First-principles data

Crystal  Symmetry  Functional  Result  experimental value
tetragonal GaMg2NaTe4  I-4  DFT-HSE06  calculated Eg^dir 2.24 eV; bandgap calculated with spin–orbit coupling (SOC) 1.97 eV  -
beryl-type Sc2Be3Si6O18  -  DFT-PBEsol  calculated Eg^dir 4.34 eV  -
triclinic In8BeZn4CdPbSe20  P1  DFT-HSE06  calculated Eg^dir 1.29 eV  -
w-InN  -  DFT-HSE06  calculated Eg^dir 0.71 eV  band gap = 0.7 eV (300 K, direct)